DFT results

Task: estimate the CCSD(T)//ωB97X-D3(BJ) result for the gas-phase reaction WCl6 + HI → WCl5I + HCl (remark: the same calculation in ωB97M-V missed its lab check on transition metals' reaction enthalpies).
Answer: 298 K reaction enthalpy 1.8 kJ/mol